Calculated properties

According to GGA-PBEsol, the band of the antisymmetric C-H stretch of CH3 bonded to N (the 3rd highest in wavenumber of 3 such; one mode per cell) at the reacting site after the step N-H* + Hf(NMe2)4 → N-Hf(NMe2)3* + HNMe2 on β-Si₃N₄(10-10) functionalized with NH₂ at 4.5/nm² and NH at 4.5/nm² (cell area 1.3 nm²) (remark: the product may have lower forms) has a mean bond length ⟨r⟩ of the stretching bonds of 1.118 angstrom.
At the GGA-PBEsol level, the band of the Hf-O stretch of O bonded to Hf and La (mixed with the motion of the slab's own bonds; one mode per cell) at the reacting site after the step La-O-H* + Hf(NMe2)4 → La-O-Hf(NMe2)3* + HNMe2 (earlier: LaCp3 binds at O-H and loses Cp as CpH, then H2O replaces the grafted group's Cp with OH, releasing CpH (twice)) on hydroxylated (101) face of α-cristobalite SiO₂ with 4.9 OH nm⁻² present as single silanols (cell area 1.6 nm²) (remark: another conformer than in r2SCAN+rVV10; other bonds also changed, which the equation doesn't show; the product may have lower forms) shows a mean bond length ⟨r⟩ of the stretching bonds of 1.891 angstrom.
According to r2SCAN+rVV10, the band of the antisymmetric N-H stretch of NH2 bonded to Si (2 modes per cell) at the reacting site before the step N-H* + Hf(NEtMe)4 → N-Hf(NEtMe)3* + HNEtMe on Si(100)-(2×1), with one NH2 and one H on each dimer, and every NH2 on the same side of the row (1.2 nm² cell) has a mean bond length ⟨r⟩ of the stretching bonds of 1.013 angstrom and an interatomic force constant along the bond axis, from the Cartesian Hessian of 41.3 eV/Å².
According to rev-vdW-DF2, the band of the antisymmetric Si-Cl stretch of Cl bonded to Hf and Si (one mode per cell) at the reacting site after the step O-H* + Si(nPr)Cl3 → O-Si(nPr)Cl2* + HCl on hydroxylated m-HfO₂(-111) with 2.3 terminal and 2.3 bridging OH groups per nm² (cell area 1.3 nm²) (remark: the product may have lower forms) has a mean bond length ⟨r⟩ of the stretching bonds of 2.265 angstrom.
According to r2SCAN+rVV10, the band of the Ge-H stretch of GeH bonded to three Ge (one mode per cell) at the reacting site after the step S-H* + MoO2Cl2 → S-MoO2Cl* + HCl on Ge(100)-(2×1), with one SH and one H on each dimer, and every SH on the same side of the row (1.3 nm² cell) (remark: the product may have lower forms) has a mean bond length ⟨r⟩ of the stretching bonds of 1.538 angstrom and an interatomic force constant along the bond axis, from the Cartesian Hessian of 15.3 eV/Å².